Computed values

1. an O vacancy with added 2 H near the interface of amorphous ZrO2 on amorphous Al2O3, 0.1 Å into the amorphous Al2O3 from interface 1: HSE (remark: one site in one model; shallow levels aren't counted; the passivant doesn't stay bonded at the defect; the defect moves or rebonds away from this site; a nearby site is lower; a lower state of another sort isn't counted; its depth differs with its charge) most stable defect charge state with the Fermi energy at the amorphous ZrO2 valence-band edge 4 e, equilibrium charge state at EF = EC in a-ZrO2 0.00 e